Computed values

At the hybrid DFT (HSE06) level, a vacancy of Al in α-Al2O3 (R-3c) (charge +1, spin 1, about C1 symmetry) (remark: the state is in doubt) shows a total spin population on the Al atoms of -0.03 electrons and a total spin population on the O atoms of 2.03 electrons.

At the DD-PBE0 on HSE06 geometries level, P on Al's site in wurtzite AlN (P63mc) (charge -1, spin 1/2, about Cs symmetry) (remark: this charge is never the stable one) shows a total spin population on the Al atoms of 0.14 electrons, a total spin population on the N atoms of 0.36 electrons and a total spin population on the P atoms of 0.50 electrons.